Calculations on monoclinic Sn3GeSi2N8 (Pm) with HSE06@PBE yield a computed smallest direct gap of 2.567 eV.